Simulation summary

According to RPA, on RPBE's structures, the (21̄1̄1) surface of tungsten aluminum germanide WAlGe in P3₂12 (sites: 1) has a RPA adsorption energy of C of 1.32 eV.